HfN-on-HfN(100) thermal ALD (Hf/N-terminated starting surface, HfI4 pulse, then NH3 pulse, then H2 pulse) (doses: 10 Pa for 2 s then 100 Pa for 10 s then 100 Pa for 10 s, with 5 s purges) was studied in a mean-field microkinetic model on rev-vdW-DF2 (worse than guessing on published processes) (remark: this model missed its lab check; the model lacks some of a nitride's states, so a lack of growth may be false; no growth of HfN; that may be false, as this functional puts deposition too far uphill), where its net Hf growth per cycle (400 °C) equals 0.0082 atoms/nm² and its net N growth per cycle (400 °C) equals 0.011 atoms/nm².